harmonic transition-state theory on RPBE//rev-vdW-DF2 run on splitting of adsorbed MoOCl2 into adsorbed MoCl2 and one oxygen adatom on the silicon-terminated (10-11) plane of hexagonal MoSi2 finished: lg(k_fwd/s⁻¹) at 200 °C = 3.2, lg(k_fwd/s⁻¹) at 300 °C = 4.9, lg(k_fwd/s⁻¹) at 400 °C = 6.1
r2SCAN meta-GGA run on N_O in amorphous In-Ga oxide (In:Ga = 1:5), O site, originally CN = 3 with r(O–Ga) = 1.87, 1.89 Å and r(O–In) = 2.13 Å (remark: a learned potential made the glass; not checked against measurements, and a related check on crystals missed; one site in one model) finished: (+/−) level relative to the valence band maximum = 0.95 eV
rev-vdW-DF2 run on the reaction CpH* → (Cp)* + H* on Al-terminated θ-CuAl2(001) (remark: this method missed its lab check) finished: forward barrier Ea,fwd, referenced to the adsorbed reactant = 1.07 eV, transition-state energy referenced to the vapor-phase reactant = -0.45 eV
PBE0-D3(BJ)//ωB97X-D3(BJ) run on ion-pair production in the gas phase (e + SeBr3 → SeBr2⁺ + Br⁻ + e) (remark: not checked against measurements) finished: thermodynamic energy threshold E_thr at 0 K = 6.49 eV
PBEsol + non-self-consistent spin-orbit coupling on rescaled r²SCAN geometries run on TaAs (I41md), free-standing 0.45 nm thick (112) film, 4 atomic layers, unlike faces with the top one Ta-terminated finished: density of states at the Fermi level = 0.0959 states/(eV atom)
RPBE on rescaled rev-vdW-DF2 geometries run on substitutional F atom in the top layer of Ru(0001), optimized geometry has F off its nominal site (remark: the same calculation in rev-vdW-DF2 missed its lab check on pure metals) finished: E_f(F_Ru) vs. HF(g) − 0.5 H2(g) and solid Ru = 0.93 eV, energy change on moving the impurity to this site from an equivalent site 4.2 Å below the surface = -3.66 eV
r²SCAN with half a core hole run on amorphous In-Ga-Zn-O (In:Ga:Zn = 4:1:1), O atom (of a hydroxyl; neighbours Ga at 1.96 Å (which has 4 O), In at 2.28 Å (5 O), In at 2.35 Å (5 O); H at 0.972 Å; 0.97 Å from the defect) at interstitial H (charge +1; as a hydroxyl; nearest metals Ga at 2.4 Å, In at 2.7 Å, In at 2.7 Å, Ga at 2.9 Å and Ga at 3.1 Å), 1 eV smearing, energy calibration from the experimental ZnO peak position (remark: not checked against measurements; a learned potential made the glass) finished: O K-edge absorption cross section at the 1st of 3 peaks = 1.28 Mb, peak absorption cross section at the oxygen K edge (2nd peak out of 3) = 1.41 Mb, O K-edge absorption cross section at the 3rd of 3 peaks = 0.44 Mb
r2SCAN meta-GGA run on regular network O atom close to the interface of amorphous Al2O3 on amorphous InGa3Zn2O8, 2.4 Å into the amorphous InGa3Zn2O8 from interface 1, total charge +1, reaction: O-H → H on another O, sought towards the channel's middle (remark: one path at one site in one model; the start is hardly a minimum; only H's modes are counted, with one too many at the saddle; not checked against measurements) finished: ZPE correction to the forward barrier (H) = -0.089 eV, ZPE correction to Ea,fwd with D in place of H = -0.063 eV, ΔE_ZPE,rev (H) = -0.107 eV, zero-point energy correction to the reverse barrier for deuterium = -0.076 eV, ZPE correction to the reaction energy (H) = 0.018 eV, zero-point energy contribution to ΔE of reaction, with deuterium = 0.013 eV